Computed values

tetragonal AgAu2GaTe4 (I-42m); r2SCAN+rVV10; unscreened plasma energy of free electrons: 3.53 eV; least unscreened plasma energy over polarisations: 3.30 eV; lowest plasmon: 1.80 eV; width of clear window above plasmon: 0.00 eV; sunlight absorbed by an opaque piece: 57 %; daylight through a 10 nm film: 70 %
tetragonal YTaRh2 (P4/mmm); r2SCAN; unscreened plasma energy of free electrons: 4.12 eV; least unscreened plasma energy over polarisations: 2.57 eV; lowest plasmon: 11.90 eV; sunlight absorbed by an opaque piece: 45 %; daylight through a 10 nm film: 25 %; width of hyperbolic range: 0.00 eV
monoclinic Zr2CuGa2 (C2/m); r2SCAN; unscreened plasma energy of free electrons: 3.22 eV; least unscreened plasma energy over polarisations: 2.96 eV; lowest plasmon: 15.87 eV; sunlight absorbed by an opaque piece: 47 %; daylight through a 10 nm film: 31 %; width of hyperbolic range: 0.00 eV
orthorhombic Ca6Pd5 (Immm); r2SCAN; unscreened plasma energy of free electrons: 3.47 eV; least unscreened plasma energy over polarisations: 3.35 eV; lowest plasmon: 9.49 eV; plasmonic quality −ε1/ε2 at 633 nm: 1.2; sunlight absorbed by an opaque piece: 33 %; daylight through a 10 nm film: 47 %
hexagonal LaRh3Si2 (P6/mmm); r2SCAN; unscreened plasma energy of free electrons: 4.80 eV; least unscreened plasma energy over polarisations: 2.82 eV; lowest plasmon: 16.24 eV; sunlight absorbed by an opaque piece: 41 %; daylight through a 10 nm film: 26 %; width of hyperbolic range: 0.08 eV
hexagonal MgRhGa (P-6m2); r2SCAN; unscreened plasma energy of free electrons: 6.41 eV; least unscreened plasma energy over polarisations: 3.81 eV; lowest plasmon: 14.72 eV; plasmonic quality −ε1/ε2 at 633 nm: 0.03; sunlight absorbed by an opaque piece: 39 %; daylight through a 10 nm film: 24 %
orthorhombic VW6Mo5 (Immm); r2SCAN; unscreened plasma energy of free electrons: 6.54 eV; least unscreened plasma energy over polarisations: 6.23 eV; lowest plasmon: 12.47 eV; sunlight absorbed by an opaque piece: 36 %; daylight through a 10 nm film: 18 %; width of hyperbolic range: 0.00 eV
tetragonal TiVC (I-42d); r2SCAN; unscreened plasma energy of free electrons: 2.85 eV; least unscreened plasma energy over polarisations: 2.51 eV; lowest plasmon: 15.77 eV; sunlight absorbed by an opaque piece: 45 %; daylight through a 10 nm film: 24 %; width of hyperbolic range: 0.00 eV
tetragonal Sr2LaFe2O7 (I4/mmm); r2SCAN+U; unscreened plasma energy of free electrons: 2.18 eV; least unscreened plasma energy over polarisations: 0.35 eV; lowest plasmon: 1.29 eV; width of clear window above plasmon: 1.37 eV; sunlight absorbed by an opaque piece: 76 %; daylight through a 10 nm film: 88 %
Y4GeTe2S (P2/m); r2SCAN+rVV10; unscreened plasma energy of free electrons: 3.44 eV; least unscreened plasma energy over polarisations: 2.49 eV; lowest plasmon: 16.30 eV; sunlight absorbed by an opaque piece: 60 %; daylight through a 10 nm film: 48 %; width of hyperbolic range: 0.33 eV
orthorhombic Ti4VB6 (Cmmm); r2SCAN; unscreened plasma energy of free electrons: 3.52 eV; least unscreened plasma energy over polarisations: 2.35 eV; lowest plasmon: 8.13 eV; sunlight absorbed by an opaque piece: 46 %; daylight through a 10 nm film: 28 %; width of hyperbolic range: 0.00 eV
tetragonal BaCuZnSn2 (I-4m2); r2SCAN; unscreened plasma energy of free electrons: 4.50 eV; least unscreened plasma energy over polarisations: 4.07 eV; lowest plasmon: 11.68 eV; sunlight absorbed by an opaque piece: 46 %; daylight through a 10 nm film: 21 %; width of hyperbolic range: 0.00 eV
rhombohedral Na2AgSnCl6 (R3); r2SCAN+rVV10; unscreened plasma energy of free electrons: 1.62 eV; least unscreened plasma energy over polarisations: 1.43 eV; lowest plasmon: 0.93 eV; interband onset: 1.54 eV; width of clear window above plasmon: 0.60 eV; sunlight absorbed by an opaque piece: 86 %
orthorhombic NaPd4As3 (Imm2); r2SCAN; unscreened plasma energy of free electrons: 3.99 eV; least unscreened plasma energy over polarisations: 3.37 eV; lowest plasmon: 15.98 eV; plasmonic quality −ε1/ε2 at 633 nm: 0.11; sunlight absorbed by an opaque piece: 41 %; daylight through a 10 nm film: 28 %
orthorhombic WCr2B4 (Immm); r2SCAN; unscreened plasma energy of free electrons: 2.75 eV; plasmonic quality −ε1/ε2 at 633 nm: 0.15; sunlight absorbed by an opaque piece: 39 %; daylight through a 10 nm film: 22 %; mean interband ε2 from 800 to 2500 nm: 56
tetragonal LaBi3 (I4/mmm); r2SCAN+rVV10; unscreened plasma energy of free electrons: 6.29 eV; least unscreened plasma energy over polarisations: 5.28 eV; lowest plasmon: 13.03 eV; plasmonic quality −ε1/ε2 at 633 nm: 0.64; sunlight absorbed by an opaque piece: 30 %; daylight through a 10 nm film: 26 %
orthorhombic Ni2Al2Si (Pmmn); r2SCAN; unscreened plasma energy of free electrons: 5.85 eV; least unscreened plasma energy over polarisations: 4.40 eV; lowest plasmon: 18.64 eV; sunlight absorbed by an opaque piece: 42 %; daylight through a 10 nm film: 40 %; width of hyperbolic range: 0.00 eV
monoclinic CaLaY2Se4 (P2/m); r2SCAN+rVV10; unscreened plasma energy of free electrons: 4.48 eV; least unscreened plasma energy over polarisations: 4.24 eV; lowest plasmon: 2.37 eV; width of clear window above plasmon: 0.00 eV; plasmonic quality −ε1/ε2 at 633 nm: 0.72; sunlight absorbed by an opaque piece: 43 %
hexagonal ZrCoAl (P-62m); r2SCAN; unscreened plasma energy of free electrons: 2.48 eV; least unscreened plasma energy over polarisations: 2.05 eV; lowest plasmon: 16.73 eV; sunlight absorbed by an opaque piece: 44 %; daylight through a 10 nm film: 15 %; width of hyperbolic range: 0.00 eV
monoclinic Mg8Rh2In (C2/m); r2SCAN; unscreened plasma energy of free electrons: 4.70 eV; least unscreened plasma energy over polarisations: 4.28 eV; lowest plasmon: 10.67 eV; plasmonic quality −ε1/ε2 at 633 nm: 0.86; sunlight absorbed by an opaque piece: 28 %; daylight through a 10 nm film: 24 %
orthorhombic Nb6Mn5Ru (Immm); r2SCAN; unscreened plasma energy of free electrons: 4.80 eV; least unscreened plasma energy over polarisations: 4.64 eV; lowest plasmon: 10.81 eV; sunlight absorbed by an opaque piece: 40 %; daylight through a 10 nm film: 9 %; width of hyperbolic range: 0.00 eV
hexagonal MgGa5 (P-62m); r2SCAN; unscreened plasma energy of free electrons: 10.29 eV; least unscreened plasma energy over polarisations: 10.01 eV; lowest plasmon: 13.50 eV; plasmonic quality −ε1/ε2 at 633 nm: 3.4; sunlight absorbed by an opaque piece: 7 %; daylight through a 10 nm film: 10 %
cubic Sr3Ni4In4 (I-43m); r2SCAN; unscreened plasma energy of free electrons: 2.65 eV; lowest plasmon: 11.40 eV; plasmonic quality −ε1/ε2 at 633 nm: 0.21; sunlight absorbed by an opaque piece: 42 %; daylight through a 10 nm film: 33 %; mean interband ε2 from 800 to 2500 nm: 39
orthorhombic Y3Ag2Ga3 (Cmcm); r2SCAN; unscreened plasma energy of free electrons: 3.08 eV; least unscreened plasma energy over polarisations: 2.31 eV; lowest plasmon: 13.05 eV; plasmonic quality −ε1/ε2 at 633 nm: 0.25; sunlight absorbed by an opaque piece: 44 %; daylight through a 10 nm film: 37 %
tetragonal Y2NiPd3Al4 (P-4m2); r2SCAN; unscreened plasma energy of free electrons: 5.07 eV; least unscreened plasma energy over polarisations: 4.04 eV; lowest plasmon: 14.13 eV; plasmonic quality −ε1/ε2 at 633 nm: 0.86; sunlight absorbed by an opaque piece: 32 %; daylight through a 10 nm film: 41 %
tetragonal Hf5Ru4Al (P4/mmm); r2SCAN; unscreened plasma energy of free electrons: 2.70 eV; least unscreened plasma energy over polarisations: 2.38 eV; lowest plasmon: 15.50 eV; sunlight absorbed by an opaque piece: 46 %; daylight through a 10 nm film: 19 %; width of hyperbolic range: 0.00 eV
orthorhombic Ba2Ag3Ge (Pmm2); r2SCAN; unscreened plasma energy of free electrons: 2.84 eV; least unscreened plasma energy over polarisations: 2.31 eV; lowest plasmon: 7.96 eV; plasmonic quality −ε1/ε2 at 633 nm: 0.26; sunlight absorbed by an opaque piece: 48 %; daylight through a 10 nm film: 37 %
orthorhombic SrMg5Ge2 (Immm); r2SCAN; unscreened plasma energy of free electrons: 2.55 eV; least unscreened plasma energy over polarisations: 2.20 eV; lowest plasmon: 12.06 eV; sunlight absorbed by an opaque piece: 46 %; daylight through a 10 nm film: 16 %; width of hyperbolic range: 0.00 eV
tetragonal MgVNi2 (P4/mmm); r2SCAN; unscreened plasma energy of free electrons: 3.31 eV; least unscreened plasma energy over polarisations: 3.18 eV; lowest plasmon: 12.80 eV; sunlight absorbed by an opaque piece: 43 %; daylight through a 10 nm film: 18 %; width of hyperbolic range: 0.00 eV
BaCaZnIn (F-43m); r2SCAN; unscreened plasma energy of free electrons: 4.28 eV; lowest plasmon: 3.59 eV; width of clear window above plasmon: 0.00 eV; plasmonic quality −ε1/ε2 at 633 nm: 0.36; sunlight absorbed by an opaque piece: 38 %; daylight through a 10 nm film: 30 %
orthorhombic PdAu5Zn6 (Immm); r2SCAN; unscreened plasma energy of free electrons: 8.52 eV; least unscreened plasma energy over polarisations: 8.11 eV; lowest plasmon: 11.70 eV; plasmonic quality −ε1/ε2 at 633 nm: 3.0; sunlight absorbed by an opaque piece: 18 %; daylight through a 10 nm film: 45 %
YCrIn5 (P4/mmm); r2SCAN; unscreened plasma energy of free electrons: 5.15 eV; least unscreened plasma energy over polarisations: 5.04 eV; lowest plasmon: 12.31 eV; plasmonic quality −ε1/ε2 at 633 nm: 0.25; sunlight absorbed by an opaque piece: 36 %; daylight through a 10 nm film: 18 %